DFT-HSE06 predicts that Zn_Be in bromellite (BeO) (in the q = -2 charge state) has a Zn–O distance to the 2 nearest O neighbors of 1.95 Å, a Zn–O stretching force constant for the 2 nearest O neighbors of 8.8 eV/Å², an interatomic distance r(Zn–O) to the 3rd closest O atom of 2.04 Å, a Zn–O stretching force constant for the 3rd nearest O atom of 5.7 eV/Å², a minimum zinc–beryllium separation r_min of 2.11 Å and a k_stretch(Zn–Be) for the nearest Be of 7.6 eV/Å².
DFT-r2SCAN predicts that Zn_In in bixbyite In₂O₃ (space group Ia-3) (In site with C2 symmetry, charge state -1) has a Zn–O distance to the 2 nearest O neighbors of 2.08 Å, a Zn–O stretching force constant for the 2 nearest O neighbors of 2.1 eV/Å², a Zn–O distance (3rd to 4th nearest O atoms) of 2.21 Å, a Zn–O bond-stretching force constant k (3rd–4th closest O atoms) of -0.1 eV/Å², a d(Zn–O) for the 5th–6th nearest O atoms of 2.25 Å and a Zn–O stretching force constant for the 5th to 6th nearest O atoms of -0.1 eV/Å².
DFT-HSE06 predicts that Znᵢ in sapphire (Al₂O₃) (in the q = +2 charge state) has a Zn–O distance to the 6 nearest O neighbors of 1.99 Å, a Zn–O stretching force constant for the 6 nearest O neighbors of 6.7 eV/Å², a Zn–Al distance to the 2 nearest Al neighbors of 2.27 Å and a Zn–Al stretching force constant for the 2 nearest Al neighbors of 10.3 eV/Å².